First-principles data

RbKAgAs [P21/m] was studied in HSE06, where its ⟨d_NN⟩ (Ag site, 2-fold coordination) equals 2.546 Å.